First-principles data

amorphous InGaZnO4 of low density (4.75 g/cm³), Ga atom (bonded to 5 O; to 4 O without the defect; 3.92 Å from the defect) at an O vacancy holding two H (charge 0; as two H on metals; the missing O was bonded to 2 In and 1 Ga; nearest metals Ga at 1.7 Å, In at 2.0 Å, In at 2.4 Å, Ga at 3.3 Å and Zn at 3.8 Å); HSE06 on r2SCAN geometries (remark: such values missed their lab check; a learned potential made the glass); ⁷¹Ga quadrupolar coupling constant C_Q: 10.3 MHz